Calculated properties

crystal & space group & case & method & largest single-site spin moment (m$_{max}$) [μ_B] \\
\hline
(100) BaVAs$_2$O$_8$ surface & C2/m & 8.2 Å thin film & DFT (PBEsol) & 0.220 \\
Sr4Ir2O9 & P-3m1 & - & HSE06 hybrid DFT & 1.190 \\